Simulation summary

With harmonic transition-state theory on rev-vdW-DF2, we obtain for the reaction CHCHC* → CHC* + CH* on Ru(10-15) (remark: this method missed its lab check on barriers) a log₁₀ of the forward rate constant k_f (s⁻¹) at 200 °C of 0.1, a log₁₀ of the forward rate constant k_f (s⁻¹) at 300 °C of 2.4, a log₁₀ of the forward rate constant k_f (s⁻¹) at 400 °C of 4.0 and a common logarithm of the rate constant of the back reaction in s⁻¹ per site, at 300 °C and unit coverages of -2.2.

With harmonic transition-state theory on r2SCAN+rVV10//rev-vdW-DF2, we obtain for Mo(OH)* → MoO* + H* on Mo(110) (remark: the same calculation in rev-vdW-DF2 missed its lab check on barriers) a log₁₀ of the forward rate constant k_f (s⁻¹) at 200 °C of 7.7, a log₁₀ of the forward rate constant k_f (s⁻¹) at 300 °C of 8.6, a log₁₀ of the forward rate constant k_f (s⁻¹) at 400 °C of 9.2 and a common logarithm of the rate constant of the back reaction in s⁻¹ per site, at 300 °C and unit coverages of -2.2.